First-principles data

[DFT-PBEsol] ScPtCo4 in F-43m: elastic constant C44 = 89.92 GPa, largest spin moment on one atom = 1.611 μB, Poisson's ratio (Hill average) = 0.320, longitudinal speed of sound in a polycrystal = 5.467 km/s, transverse speed of sound in a polycrystal = 2.813 km/s, elastic Debye temperature = 403.8 K
[PET-OMAD-S (machine-learned potential)] ordered In0.25Ga0.75P0.25Sb0.75 in #156: elastic constant C44 = 21.23 GPa, Poisson's ratio (Hill average) = 0.296, Vickers hardness (empirical estimate) = 3.567 GPa, longitudinal speed of sound in a polycrystal = 3.889 km/s, transverse speed of sound in a polycrystal = 2.094 km/s, elastic Debye temperature = 229.9 K
[PET-MAD-S 1.6+D3(BJ) (machine-learned potential)] SnZnCl6 in #148: elastic constant C44 = 24.58 GPa, Poisson's ratio (Hill average) = 0.254, longitudinal speed of sound in a polycrystal = 4.366 km/s, transverse speed of sound in a polycrystal = 2.508 km/s, elastic Debye temperature = 294.3 K
[PET-MAD-S 1.6 (machine-learned potential)] CuSrBa in #107: elastic constant C44 = 7.71 GPa, Poisson's ratio (Hill average) = 0.244, longitudinal speed of sound in a polycrystal = 2.861 km/s, transverse speed of sound in a polycrystal = 1.665 km/s, elastic Debye temperature = 164.2 K